Computed values

MnNi₅ (Cmmm) (transition: Curie) was studied in r2SCAN linear response, Monte Carlo, where its Curie temperature by linear response equals 1243 K.